DFT results

| Formula | Case | Functional | Remark | Fermi contact hyperfine constant of ⁷⁵As [MHz] | Axial component T of the As-75 hyperfine tensor (A∥ = a_iso + 2T) [MHz] |
|---|---|---|---|---|---|
| zinc-blende GaAs | defect pair of a gallium monovacancy and an arsenic antisite on the gallium site (V(Ga)–As(Ga)), charge -2, spin 1/2, about Cs symmetry, nucleus: As with 3 Ga at 2.46 Å and 1 As at 2.58 Å, with the most spin | hybrid DFT (HSE06) | the isotropic part lacks core polarization; in a test radical the isotropic part was over 25% off the all-electron value | 284 | 60.2 |